Computed values

O2 Sc1 (P4₂/mnm) / PBEsol / mean density of states in a window of roughly ±0.2 eV centred on E_F: 1.336 states/eV per atom / energy per atom referenced to the C2/m structure: 446.0 meV atom⁻¹
Au1 Co1 In6 Ni1 Pd1 (Pm), biaxial ε_∥ = -1.5%, (001) plane / LDA / mean density of states in a window of roughly ±0.2 eV centred on E_F: 0.372 states/eV per atom
Fe3 Ir1 (P4/mmm), biaxially strained by +3.6% in the (001) plane, cell otherwise fixed / LDA / mean density of states in a window of roughly ±0.2 eV centred on E_F: 0.808 states/eV per atom / spin polarization near E_F: -14.25 % / largest atomic spin magnetic moment: 2.676 μB
Ge1 Li3 Mg4 (R3̄m) / r2SCAN / mean density of states in a window of roughly ±0.2 eV centred on E_F: 0.317 states/eV per atom
Al5 Ru2 Ti1 (Pmmm) / r2SCAN / mean density of states in a window of roughly ±0.2 eV centred on E_F: 0.298 states/eV per atom
O3 Y4 (I4/mmm) / revTPSS / mean density of states in a window of roughly ±0.2 eV centred on E_F: 0.595 states/eV per atom
Be1 Ge2 P4 Sn1 (I4̄) / TM (remark: doubtful: it relaxed to a cell whose proportions differ from the given one's by over 8%) / mean density of states in a window of roughly ±0.2 eV centred on E_F: 0.347 states/eV per atom
Fe2Co (I4/mmm) / r2SCAN / mean density of states in a window of roughly ±0.2 eV centred on E_F: 0.341 states/eV per atom / Fermi velocity averaged over the Fermi surface: 6.262 10⁵ m/s / spin polarization near E_F: -19.32 % / VRH shear modulus G: 104.1 GPa / Hill Young's modulus E_H: 265.2 GPa / largest atomic spin magnetic moment: 2.938 μB
In3 Ti4 V1 (I4/mmm), uniaxial strain ε = +1% along [100] / r2SCAN / mean density of states in a window of roughly ±0.2 eV centred on E_F: 0.575 states/eV per atom / energy relative to the unstrained structure: 0.578 meV atom⁻¹ / uniaxial stress (tension positive): 0.987 GPa
In1 O1 Sc2 (R3̄m) / LDA / mean density of states in a window of roughly ±0.2 eV centred on E_F: 0.316 states/eV per atom / Fermi velocity averaged over the Fermi surface: 4.855 10⁵ m/s
As2 Ca1 La1 Pd2 (P3̄m1) / HSE06 / mean density of states in a window of roughly ±0.2 eV centred on E_F: 0.194 states/eV per atom
La2HfRh4Ge3 (P-4m2), +2% biaxial strain in the (100) plane / r2SCAN / mean density of states in a window of roughly ±0.2 eV centred on E_F: 0.504 states/eV per atom / energy relative to the unstrained structure: 8.007 meV atom⁻¹ / mean in-plane stress σ_∥ (positive = tensile): 3.265 GPa
C1 Ge1 Si6 (Cmm2) / v2-sregTM / mean density of states in a window of roughly ±0.2 eV centred on E_F: 0.043 states/eV per atom
MgCu2WN4 (I-42m), +3% uniaxial strain along [100] / r2SCAN / mean density of states in a window of roughly ±0.2 eV centred on E_F: 0.675 states/eV per atom / energy relative to the unstrained structure: 3.004 meV atom⁻¹ / uniaxial stress (tension positive): 2.734 GPa
Mg6 Pt1 Rh2 (P3̄m1) / PBEsol / mean density of states in a window of roughly ±0.2 eV centred on E_F: 0.295 states/eV per atom
Ti2TaC (P63/mmc), at 5 GPa / r2SCAN+SOC / mean density of states in a window of roughly ±0.2 eV centred on E_F: 0.864 states/eV per atom